1. Ti3SiGe5 (space group C2): r²SCAN-L N(E) within ~0.4 eV of E_F 0.450 states/eV per atom